Calculated properties

compound & method & remark & result \\
\hline
bimolecular oxidative-addition reaction between NiCl$_{2}$(g) and HBr(g) producing NiHBrCl$_{2}$(g) & ωB97M-V on a saddle from the learned potential OrbMol-v2 & not checked against measurements; DFT didn't confirm this saddle & transition-state electronic energy relative to the separated reactants, triplet path 224.6 kJ/mol \\
homogeneous gas-phase protolytic reaction between Co(CH$_{2}$CHCH$_{2}$)(CO)$_{3}$ and HI producing CoI(CO)$_{3}$ and CH$_{3}$CHCH$_{2}$ & r2SCAN-D4 on a saddle from the learned potential OrbMol-v2 & not checked against measurements; DFT didn't confirm this saddle & transition-state electronic energy relative to the separated reactants, triplet path 140.6 kJ/mol \\
gas-phase protolysis Pt(CH3)3Cp + HCl → Pt(CH3)3Cl + CpH & PW6B95-D3(BJ) on a saddle from the learned potential OrbMol-v2 & not checked against measurements; DFT didn't confirm this saddle & singlet TS electronic energy with respect to the isolated reactants 45.3 kJ/mol \\